| Formula | Space group | Method | Result |
|---|---|---|---|
| MoCTe | Cmc21 | r²SCAN | D(E) averaged from about 0.2 eV below to about 0.2 eV above E_F 0.491 states/eV per atom |
| Cs2Pb2Cl5Br | Cmmm | GGA-PBEsol | longest Cl–neighbour distance in the first coordination sphere 2.835 Å |
| Fe3Mg2O8Ti | C2/c, No. 15 | PBE+U | magnetic moment per atom 0.0 μB per atom |
| Ca3O4Zn | P4/mmm, No. 123 | r²SCAN+rVV10 | volume per atom 13 Å³ per atom |